## GaAl4As5 in Imm2
PBEsol results
formation energy: -0.41 eV per atom

## Al5Bi2AsSe3 in Pmm2
r2SCAN results
formation energy: -0.51 eV per atom

## HfIrPtNi in Pmmm
rMS-RPBEl results
formation energy: -0.84 eV per atom

## Ti4AuZnC2 in P-6m2
r2SCAN results
formation energy: -0.71 eV per atom

## CuAuSn in F-43m
revTPSS results
formation energy: 0.05 eV per atom

## AuInSb2 in Pmm2
PBEsol results
formation energy: 0.08 eV per atom

## AgNi2Cu3 in P6/mmm
WC results
remark: doubtful: it includes the strain energy of another functional's geometry
formation energy: 0.23 eV per atom

## In2Ga2S3Se in R3m
r2SCAN+rVV10 results
remark: doubtful: it includes the strain energy of another functional's geometry
formation energy: -0.72 eV per atom